LDA predicts that Bi2Te3-type In2Te3 (R-3m, no. 166) (+2.25% shear deformation between [1-100] and [11-20]) has an electronic density of states near the Fermi level (within about 0.2 eV) of 0.309 states/eV per atom.

r²SCAN predicts that tetragonal Nb-Rh compound NbRh2 (I4/mmm, no. 139) has an electronic density of states near the Fermi level (within about 0.2 eV) of 0.942 states/eV per atom, an average band velocity magnitude at E_F of 4.931 10⁵ m/s, an arithmetic mean of the Voigt and Reuss shear moduli of 79.45 GPa, a Young's modulus (Voigt–Reuss–Hill average) of 214.3 GPa, a single-crystal elastic constant C11 of 383.0 GPa and a single-crystal elastic constant C12 of 122.5 GPa.

r²SCAN gives rhombohedral CaYB2O6 (R-3, no. 148) (remark: doubtful: the average over energy may be far from the value at the Fermi level itself, and can even change the other way) an electronic density of states near the Fermi level (within about 0.2 eV) of 0.710 states/eV per atom.

PBEsol gives Al2GaSb2As (I4mm) an electronic density of states near the Fermi level (within about 0.2 eV) of 0.497 states/eV per atom.

PBEsol gives β′-TiNi2Al ((001)-plane biaxial strain: +0.8%) an electronic density of states near the Fermi level (within about 0.2 eV) of 0.856 states/eV per atom, an average band velocity magnitude at E_F of 2.969 10⁵ m/s, a strain-induced change in total energy of 1.018 meV per atom and a half-trace of the in-plane stress tensor (compression negative) of 1.490 GPa.

r²SCAN gives monoclinic sodium gold telluride NaAuTe2 (C2/m, no. 12) ((001)-plane biaxial strain: +2%) an electronic density of states near the Fermi level (within about 0.2 eV) of 0.167 states/eV per atom, an average band velocity magnitude at E_F of 8.489 10⁵ m/s, a strain-induced change in total energy of 4.040 meV per atom and a half-trace of the in-plane stress tensor (compression negative) of 1.037 GPa.

rVV10+U predicts that tetragonal yttrium uranium oxide YUO4 (P4/mmm, no. 123) ((001)-plane biaxial strain: +2.4%) (remark: doubtful) has an electronic density of states near the Fermi level (within about 0.2 eV) of 0.131 states/eV per atom and an electron spin polarization in an energy window around E_F of 99.97 %.

AM05 gives Fe2TeSeS2 (Pm) (at 12 GPa) an electronic density of states near the Fermi level (within about 0.2 eV) of 0.168 states/eV per atom.

LDA gives Zr2Pt2GaAl (P-6m2) (+6.75% shear strain between [1-100] and [0001]) an electronic density of states near the Fermi level (within about 0.2 eV) of 0.609 states/eV per atom.

MS-B86bl predicts that monoclinic cobalt palladium nickel silicide CoPdNi2Si4 (Pm, no. 6) ((001)-plane biaxial strain: +1.5%) has an electronic density of states near the Fermi level (within about 0.2 eV) of 0.258 states/eV per atom, a strain-induced change in total energy of 5.246 meV per atom and a half-trace of the in-plane stress tensor (compression negative) of 4.447 GPa.

HISS+SOC predicts that rhombohedral Co-Ag-Sn compound CoAgSn6 (R-3, no. 148) has an electronic density of states near the Fermi level (within about 0.2 eV) of 0.332 states/eV per atom.

TM gives LaAu4Ga3 (P4/mmm) (remark: doubtful: the cell isn't fully relaxed) an electronic density of states near the Fermi level (within about 0.2 eV) of 0.503 states/eV per atom.

PBEsol predicts that NbRuIrCu (Pmmm) has an electronic density of states near the Fermi level (within about 0.2 eV) of 0.899 states/eV per atom and an average band velocity magnitude at E_F of 2.922 10⁵ m/s.

HSE06 predicts that tetragonal sodium barium cadmium arsenide NaBaCdAs (P4/nmm, no. 129) has an electronic density of states near the Fermi level (within about 0.2 eV) of 0.437 states/eV per atom.

HSE06 gives tetragonal Ca-Co-Sn compound CaCo2Sn2 (I4/mmm, no. 139) an electronic density of states near the Fermi level (within about 0.2 eV) of 0.251 states/eV per atom, an arithmetic mean of the Voigt and Reuss shear moduli of 44.38 GPa, a Young's modulus (Voigt–Reuss–Hill average) of 113.6 GPa, a single-crystal elastic constant C11 of 155.4 GPa, a single-crystal elastic constant C12 of 41.96 GPa and a single-crystal elastic constant C13 of 58.47 GPa.

LDA gives hexagonal Ti6RuTeSe (P-6, no. 174) (fixed Zr6RuTeSe cell) an electronic density of states near the Fermi level (within about 0.2 eV) of 1.302 states/eV per atom.

LDA gives MoMnFeZn (F-43m) an electronic density of states near the Fermi level (within about 0.2 eV) of 1.025 states/eV per atom, an average band velocity magnitude at E_F of 1.913 10⁵ m/s, an electron spin polarization in an energy window around E_F of -58.84 %, a largest local magnetic moment (spin contribution) of 0.514 μB, a MCA energy (positive for easy-axis anisotropy) of 0.000 meV per atom and a K_MCA (> 0 for an easy axis) of 0.000 MJ/m³.

PBEsol gives tetragonal ordered Ga0.25In0.5Al0.25N (P4/mmm, no. 123) an electronic density of states near the Fermi level (within about 0.2 eV) of 0.105 states/eV per atom.

PBEsol+SOC gives tetragonal AmOCl (P4/nmm, no. 129) (+1.5% uniaxial strain parallel to [110]) (remark: doubtful) an electronic density of states near the Fermi level (within about 0.2 eV) of 1.553 states/eV per atom.

vdW-DF-cx gives La2TiZnAs2O2 (P-4m2) (on the lattice of La2TiZnSb2O2) an electronic density of states near the Fermi level (within about 0.2 eV) of 0.625 states/eV per atom.

PBEsol predicts that hexagonal magnesium copper palladium germanide Mg4CuPdGe2 (P-6m2, no. 187) (+2% uniaxial strain parallel to [1-100]) has an electronic density of states near the Fermi level (within about 0.2 eV) of 0.351 states/eV per atom, a strain-induced change in total energy of 1.159 meV per atom and a tension-positive uniaxial stress of 1.205 GPa.

LDA predicts that B11 TiCu (+1.5% shear deformation between [001] and [100]) has an electronic density of states near the Fermi level (within about 0.2 eV) of 0.582 states/eV per atom, an average band velocity magnitude at E_F of 4.032 10⁵ m/s, a strain-induced change in total energy of 0.958 meV per atom and a shear stress component of 1.506 GPa.

r²SCAN gives hexagonal Sr-Au compound SrAu5 (P6/mmm, no. 191) (remark: doubtful) an electronic density of states near the Fermi level (within about 0.2 eV) of 0.384 states/eV per atom.

r2SCAN-L gives Ca5Pt4 (C2/m) (+0.75% biaxial strain in the (001) plane) (remark: doubtful: the k-mesh, or the interpolation on it, may be too coarse) an electronic density of states near the Fermi level (within about 0.2 eV) of 0.275 states/eV per atom.